DFT results

interstitial hydrogen near the interface between GeO2 and Ge(111), 1.5 Å into the amorphous GeO2 from interface 1, bonded to 1 O at charge +1, bonded to 1 O at charge -1 | HSE06 (remark: one site in one model; the H stays a proton, with its electrons on the stack's own atoms; this method missed its lab check) | vertical charge transition level above the Ge VBM (charge -1 → 0): 0.24 eV | ionic relaxation energy in charge state 0 after a vertical transition from charge state -1: 0.37 eV | offset ΔQ of the potential energy minima in the configuration coordinate diagram, 0/-1: 5.9 amu^½ Å
reaction SiH3CH3* → CH3* + SiH3* on Si-terminated CoSi2(111) precovered with 3.4 (EtCp) per nm², 1.49 nm² cell | harmonic transition-state theory on RPBE//rev-vdW-DF2 (remark: the layer has a lower arrangement that the search missed; only an estimate, as no saddle converged) | common logarithm of the reaction probability per surface collision from the gas phase at 300 °C, layer blocking not included: -38.5
HfF4(-111) facet, reaction Hf(acac)* + 3 F* → Hf vacancy + HfF3(acac)(g) at a top Hf atom (originally bonded to 6 F), 1.78 nm² cell | RPBE//r2SCAN+rVV10 (remark: not checked against measurements) | energy required for desorption of the etch product: 1.08 eV
amorphous Ga-Zn oxide (Ga:Zn = 1:2), O atom (neighbours Zn at 1.89 Å (which has 4 O), Zn at 1.92 Å (4 O), Zn at 2.00 Å (4 O), Zn at 2.13 Å (3 O); 3.31 Å from the defect) at an O vacancy (charge 0; the missing O was bonded to 1 Ga and 2 Zn; nearest metals Zn at 1.6 Å, Zn at 1.6 Å, Ga at 1.6 Å, Zn at 3.3 Å and Zn at 3.4 Å), 1 eV broadening, energy scale calibrated to ZnO's measured peak | LAK with a full core hole on r2SCAN geometries (remark: not checked against measurements; a learned potential made the glass) | O K-edge XANES peak height (absolute cross section, peak 1 of 3): 0.85 Mb | absolute height of the 2nd of 3 peaks in the oxygen K-edge absorption spectrum: 0.61 Mb | photoabsorption cross-section σ at the 3rd of 3 O K-edge peaks: 0.42 Mb
Pca2_1-phase Hf0.5Zr0.5O2(001) slab between two HfN(001) contacts held at the same potential, 8 cation planes thick, ordered alloy, rock-salt HfN strained to fit the film, abrupt single-domain model, polarization counted from cubic fluorite, planes counted from the interface that the polarization points away from | r2SCAN+rVV10 (remark: not checked against measurements; the film became distorted at an interface) | cation ⟨q_Bader⟩ in cation layer 7: 2.66 e | cation ⟨q_Bader⟩ in cation layer 8: 2.39 e
wurtzite GaN, N–Fe complex (N_i–Fe_Ga), net spin 3 μB at charge +1 and 4 μB at charge 0, in a metastable form at charge +1 | HISS + one-dimensional multiphonon theory with HSE06 coupling (remark: may be a broken-symmetry spin state; the carrier changes its orbital on the way; such values missed their lab check badly, and real capture can be far faster) | hole capture cross-section σp at room temperature via direct multiphonon emission, defect charge q = 0 before capture: 9.1e-21 cm²
m-HfO2, F–S complex (F_i–S_O), in its lowest form at each charge | HSE06 (remark: not checked against measurements) | P_min (q = +1, EF at VBM), lowest principal value of the elastic dipole tensor Pij (P > 0 for expansion): 8.7 eV | P2 (principal elastic dipole components ordered P1 ≤ P2 ≤ P3, positive = expansive), q = +1, EF = E_VBM: 19.2 eV | elastic dipole tensor, max. principal value (q = +1, EF at VBM, > 0 for expansion): 24.4 eV
amorphous oxide of In and Ga in the atomic ratio 1:2, Ga atom (bonded to 5 O at 1.87 to 2.05 Å), defect-free, quenched sample 7 | r2SCAN with semicore states (remark: such values missed their lab check; a learned potential made the glass) | ⁷¹Ga quadrupolar coupling constant C_Q: -7.8 MHz
amorphous In-Zn oxide (In:Zn = 2:1), O atom (bonded to 2 In and 1 Zn; 3.30 Å from the defect) at interstitial H (charge +1; as a hydroxyl; nearest metals In at 2.7 Å, In at 2.8 Å, Zn at 2.8 Å, In at 2.9 Å and In at 3.1 Å) | HSE06 on r2SCAN geometries (remark: such values missed their lab check; a learned potential made the glass) | C_Q(¹⁷O): 4.84 MHz
the reaction Al(EtCp)I2* → AlI2* + (EtCp)* on Al-terminated Ni2Al3(10-11) | rev-vdW-DF2 (remark: this method puts whole depositions too far uphill; an adsorbate's ring lies on the surface, and has nearly left its metal) | surface reaction energy ΔE, each adsorbate in its own cell: -0.23 eV
a-InGaZnO (In:Ga:Zn = 2:1:1), O atom (of a hydroxyl; neighbours Ga at 1.98 Å (which has 4 O), Zn at 2.26 Å (5 O), In at 2.28 Å (6 O); H at 1.016 Å; 1.02 Å from the defect) at interstitial H (charge +1; as a hydroxyl; nearest metals Ga at 2.3 Å, Zn at 2.5 Å, In at 2.7 Å, Ga at 2.7 Å and Zn at 2.8 Å) | LAK with a full core hole on r2SCAN geometries (remark: such values missed their lab check; a learned potential made the glass) | chemical shift of the O K absorption edge onset vs. the same atom with the defect absent: 1.80 eV | centre-of-gravity shift of the O K-edge absorption spectrum with respect to the same atom in the defect-free cell: 1.19 eV
reaction Rh(CH2CHCHCH2)(Cp)* → Rh(CH2CHCHCH)(Cp)* + H* on Rh(111) precovered with 12.7 H per nm², 1.57 nm² cell | optB88-vdW//rev-vdW-DF2 (remark: the same calculation in rev-vdW-DF2 missed its lab check on clean surfaces' barriers) | apparent activation energy relative to the gas-phase reactant: -0.71 eV
the gas-phase ion-pair formation e⁻ + AsMe2(SiMe3) → AsMe2⁻ + SiMe3⁺ + e⁻ | ωB97M-V//ωB97X-D3(BJ) (remark: not checked against measurements) | thermodynamic threshold (T = 0 K): 8.28 eV
reaction Ir(MeCp)(chd)* → Ir(chd)* + (MeCp)* on Ir(211) precovered with 7.7 NH per nm², 1.82 nm² cell, chd: 1,3-cyclohexadiene | harmonic transition-state theory on RPBE//rev-vdW-DF2 (remark: an adsorbate's ring lies on the surface, and has nearly left its metal; the barrier may be far too high, as the path may not begin at the reactant's lowest pose; may be too fast, as any rise to the separated fragments isn't counted; the reactant is unbound in this method, so this means little) | log10(kf/s⁻¹) at 200 °C: 0.4 | log10(kf/s⁻¹) at 300 °C: 2.6 | log10(kf/s⁻¹) at 400 °C: 4.1
GaAs(110) surface without adsorbates, reaction AsH3(g) → AsH2* + H* (dissociative adsorption; AsH2 goes to the In atom and H to the As atom) at two bonded surface atoms (bare In and bare As), 1.35 nm² cell | r2SCAN+rVV10 | ZPE correction to the activation barrier, relative to the adsorbed state: -0.10 eV | zero-point vibrational energy (ZPVE) correction to the TS energy, relative to the separated reactants: -0.05 eV | change in zero-point energy on adsorption, before reaction: 0.05 eV | difference in zero-point energy between the product and the separated reactants (product minus reactants): 0.02 eV
aqueous cleavage of the Si-O bond of Si(CH3)2-O in the ring Si(CH3)2O(SiH2O)3 (a cluster model of a low-k organosilicate) by acid hydrolysis with H3O⁺, 3 further explicit waters, etchant at 1 mol/L, associative path | ωB97M-V/SMD//B3LYP-D4 (remark: this method missed its lab check; a structure keeps a stray imaginary mode; probably too high, as the hydronium must stay beside the bond) | ΔG(INT) vs. separated reactants (adduct, 25 °C): 100.0 kJ mol⁻¹